Simulation summary

* RhPdAuSn (F-43m): r2SCAN Rh 4d contribution to N(EF) in states per eV per Rh atom 0.96, Pd 4d contribution to N(EF) in states per eV per Pd atom 0.33, Au 5d contribution to N(EF) in states per eV per Au atom 0.10, Sn 5s contribution to N(EF) in states per eV per Sn atom 0.049, Sn 5p contribution to N(EF) in states per eV per Sn atom 0.45
* Cs2RbV3F12 (P-1): r²SCAN+U magnitude of CQ(Rb) 16.2 MHz, highest NQR transition frequency for Rb 8.12 MHz
* V12RhGe3 (Pmmm): r2SCAN imaginary dielectric function ε2 (interband only) at 0.5 eV 120, imaginary dielectric function ε2 (interband only) at 0.75 eV 65, imaginary dielectric function ε2 (interband only) at 1 eV 56, imaginary dielectric function ε2 (interband only) at 1.25 eV 50, imaginary dielectric function ε2 (interband only) at 1.5 eV 47, imaginary dielectric function ε2 (interband only) at 2 eV 32
* Cd2MnSbO6 (C2/m): r²SCAN+U average atomic basin volume of cadmium from Bader analysis 14.1 Å³, average atomic basin volume of manganese from Bader analysis 8.1 Å³, average atomic basin volume of antimony from Bader analysis 8.8 Å³, average atomic basin volume of oxygen from Bader analysis 12.0 Å³
* Y2Te3 (C2/m): r²SCAN+rVV10 bulk elastic modulus 37 GPa
* WCrAl2 (P4mm): r2SCAN optical reflectivity R at 450 nm 58 %, optical reflectivity R at 550 nm 52 %, optical reflectivity R at 633 nm 48 %, optical reflectivity R at 650 nm 48 %
* BaPtIn4 (Pmma): r2SCAN average Bader charge of Ba 1.22 e, average Bader charge of Pt -1.36 e, average Bader charge of In 0.04 e
* Sc12MgFe6 (Im-3): r²SCAN with spin–orbit coupling μ_orb of Fe (spins ∥ a) 0.037 μ_B
* SrRuO3 (C2/c): r2SCAN first-neighbor distance r(Ru–O) 1.90 Å, first-neighbor distance r(Sr–O) 2.37 Å
* CoRhSe4 (P21/c): r2SCAN plasma energy ħω_p 1.62 eV, Fermi-surface rms average of vF 2.76 ×10⁵ m/s, interconnect figure of merit ρλ 57.0 ×10⁻¹⁶ Ω m², lowest plasma frequency ωp 1.48 eV, Drude plasma energy (maximum over directions) 1.82 eV, resistivity–mean free path product along the best axis 47.2 ×10⁻¹⁶ Ω m²
* PuP2H8Cl6 (Fm-3m): r²SCAN+rVV10 (Vxx − Vyy)/Vzz at the Cl site 0.00, magnitude of CQ(Cl) 9.36 MHz, highest NQR transition frequency for Cl 4.68 MHz
* Rb2VTeSe2 (C2/m): r²SCAN+rVV10 effective mass of holes in the b direction 2.3 m₀, hole effective mass along c 11 m₀